1. cubic YIn3O6 (space group Ia-3, #206): r2SCAN meta-GGA magnetization M 0.00 μ_B/atom
2. hexagonal TaMo2N3 (space group P-6m2, #187): r2SCAN meta-GGA magnetization M 0.00 μ_B/atom
3. K2Na2CdSbAs (space group R3m): r2SCAN meta-GGA density 2.85 g/cm3, formation energy ΔEcp relative to the most competing phases 88 meV per atom, E_coh 1.97 eV/atom
4. orthorhombic Nb3SiC (space group Cmcm, #63): r2SCAN meta-GGA computed bandgap 0.00 eV
5. monoclinic Sn3VO5 (space group P21/c, #14): r2SCAN+U+rVV10 magnetization M 0.00 μ_B/atom
6. hexagonal Fe6SnSb (space group P-6m2, #187): r2SCAN meta-GGA shear modulus of elasticity 51 GPa, tensile modulus 134 GPa
7. (112) tetragonal Mn2CoGe surface (space group I-4m2, #119): r2SCAN meta-GGA surface energy σ 1.38 J/m^2
8. orthorhombic La3Si3Sb (space group Cmcm, #63): r2SCAN meta-GGA V/N 27.0 Å³/atom